Simulation summary

SrNiO2 (001) surface (Cmcm), 5.6-Å-thick slab | PET-OMat-S (machine-learned potential) | surface energy γ: 0.94 J/m^2
chalcopyrite silver gallium ditelluride (110) surface, 8.9-Å-thick slab | PET-OMat-S (machine-learned potential) | surface energy γ: 0.22 J/m^2
HfSnS4 (110) surface (Imma), 10.3-Å-thick slab | GGA-PBEsol | surface energy γ: 0.43 J/m^2
FeCrSi2 (001) surface (P2_1), 9.0-Å-thick slab | GGA-PBEsol | surface energy γ: 3.01 J/m^2
Mg2ZnO3 (11-20) surface (P-3m1), 7.5-Å-thick slab | r²SCAN | surface energy γ: 2.21 J/m^2
A-lanthanum sesquioxide (0001) surface, 12.1-Å-thick slab | vdW-DF2 | surface energy γ: 0.85 J/m^2
HfWO4 (100) surface (P-1), 15.0-Å-thick slab | DFT-LDA (remark: doubtful: it includes the strain energy of another functional's geometry) | surface energy γ: 2.34 J/m^2
TiNbO4 (100) surface (P-42_1m), 4.7-Å-thick slab | GGA-PBE | surface energy γ: 0.82 J/m^2
Ni2GaBi (100) surface (Pmn2_1), 8.1-Å-thick slab | SevenNet-0 (machine-learned potential) | surface energy γ: 0.90 J/m^2
nickel (111) surface, 9.9-Å-thick slab | DFT-LDA | surface energy γ: 2.54 J/m^2; vs experiment: Ni (Fm-3m): mean surface energy 2.28 J/m² (crystal-vapor)
HfO2 (Pca21), (100) surface, 7.9 Å film | PET-MAD-S 1.6 (machine-learned potential) | surface energy γ: 1.49 J/m^2
trigonal tellurium (0001) surface, 4.0-Å-thick slab | r²SCAN (remark: doubtful: it includes the strain energy of another functional's geometry) | surface energy γ: 0.52 J/m^2
Cd2SeTe (11-20) surface (P3m1), 4.5-Å-thick slab | DFT-LDA | surface energy γ: 0.30 J/m^2
FeB-type YPt (Pnma), (010) surface, 6.7 Å film | PET-MAD-S 1.6 (machine-learned potential) | surface energy γ: 1.44 J/m^2
bismuth indate (100) surface (Pnma), 12.2-Å-thick slab | SevenNet-l3i5 (machine-learned potential) | surface energy γ: 0.64 J/m^2
gallium monoarsenide (110) surface, 16.3-Å-thick slab | PET-OMat-S+D3(BJ) (machine-learned potential) | surface energy γ: 0.80 J/m^2; vs experiment: surface energy 0.86 J/m² (zinc-blende, (110) face)
CdHgZnSe3 (P3m1), (11-20) surface, 10.5 Å film | Stillinger-Weber (force field) | surface energy γ: 0.71 J/m^2
CaYAgGe (100) surface (C2/m), 11.0-Å-thick slab | MACE-MPA-0 (machine-learned potential) | surface energy γ: 0.59 J/m^2
ScCu3 (100) surface (I4/mmm), 7.9-Å-thick slab | PET-OMat-S (machine-learned potential) | surface energy γ: 1.35 J/m^2
magnesium monoxide (001) surface, 12.6-Å-thick slab | rSCAN (remark: doubtful: it includes the strain energy of another functional's geometry) | surface energy γ: 1.11 J/m^2; vs experiment: surface energy 1.2 J/m² ((001) face, extrapolated to 0 K)
tetragonal barium dioxide (001) surface, 16.9-Å-thick slab | r²SCAN | surface energy γ: 0.34 J/m^2
CaMgH4 (100) surface (P2_1/m), 11.5-Å-thick slab | GGA-PBEsol (remark: doubtful: it includes the strain energy of another functional's geometry) | surface energy γ: 0.89 J/m^2
RuIr (110) surface (P4/mmm), 7.6-Å-thick slab | GGA-PBEsol | surface energy γ: 3.46 J/m^2
Al3BP4 (010) surface (Cm), 7.4-Å-thick slab | MACE-MPA-0 (machine-learned potential) | surface energy γ: 0.57 J/m^2